| crystal | method | remark | result |
|---|---|---|---|
| gold(111) (Fm-3m)/Pt₃Si(10-1) (C2/m) | r2SCAN+rVV10 | - | work of separation 2.40 J/m2; minimum distance across the interface d_min 2.33 Å; contact potential 0.07 eV |
| antimony selenide (101) (Pnma)/magnesium oxide (100) (Fm-3m) | r2SCAN+rVV10 | - | work of separation 0.27 J/m2; minimum distance across the interface d_min 2.88 Å; interface dipole (ID) 0.07 eV |
| Ba₂Nb₅O₉(001) (P4/mmm)/BaNb₄O₆(001) (P4/mmm) | r2SCAN+rVV10 | - | work of separation 2.69 J/m2; minimum distance across the interface d_min 2.07 Å; contact potential 1.99 eV |
| Fm-3m ScSe(100) on Im-3m Fe(100) | r2SCAN+rVV10 | - | work of separation 1.98 J/m2; minimum distance across the interface d_min 2.64 Å; contact potential -0.93 eV |
| R-3m CdCN2(01-12) on F-43m SiC(110) | r2SCAN+rVV10 | - | work of separation 1.66 J/m2; minimum distance across the interface d_min 1.47 Å; interface dipole (ID) -1.08 eV |
| strontium molybdate (001) (I4₁/a)/silver tetrafluoroaurate (100) (I4/mcm) | r2SCAN+rVV10 | - | work of separation 0.56 J/m2; minimum distance across the interface d_min 2.28 Å; interface dipole (ID) -0.24 eV |
| Na₃OCl(110) (Pm-3m)/barium titanate (11-20) (R3m) | r2SCAN+rVV10 | - | work of separation 0.58 J/m2; minimum distance across the interface d_min 2.32 Å; interface dipole (ID) -0.55 eV |
| tungsten(110) (Im-3m)/aluminum phosphide (110) (F-43m) | r2SCAN+rVV10 | this method failed a lab check: work of separation | work of separation 2.98 J/m2 |
| potassium bromide (110) (Fm-3m)/Ga₂AsP(100) (P-4m2) [zincblende (110)] | r2SCAN+rVV10 | - | work of separation 0.26 J/m2; minimum distance across the interface d_min 2.57 Å; interface dipole (ID) -1.09 eV |
| Y₂BiO₂(101) (I4/mmm)/Ag₃PSe₄(010) (Pmn2₁) | r2SCAN+rVV10 | this method failed a lab check: work of separation | work of separation 1.60 J/m2 |
| cobalt disilicide (110) (Fm-3m)/silver indium telluride (110) (I-42d) | r2SCAN+rVV10 | this method failed a lab check: work of separation | work of separation 1.27 J/m2 |
| I4/mmm Mn2Au(001) on Fm-3m Co2MnSi(110) | r2SCAN+rVV10 | - | work of separation 3.00 J/m2; minimum distance across the interface d_min 2.31 Å; contact potential -0.85 eV |
| gallium nitride (110) (F-43m)/indium arsenide (110) (F-43m) | r2SCAN+rVV10 | - | work of separation 1.21 J/m2; minimum distance across the interface d_min 2.25 Å; interface dipole (ID) 0.19 eV |
| tungsten diboride (10-12) (P6₃/mmc)/silicon nitride (10-10) (P6₃/m) | r2SCAN+rVV10 | this method failed a lab check: work of separation | work of separation 2.95 J/m2 |
| Pm-3m HoRh(100) on Cmc21 SrBi2Ta2O9(100) | r2SCAN+rVV10 | this method failed a lab check: work of separation | work of separation 3.17 J/m2 |
| niobium nitride (10-12) (P-6m2)/lanthanum phosphide (100) (Fm-3m) | r2SCAN+rVV10 | this method failed a lab check: work of separation | work of separation 2.52 J/m2 |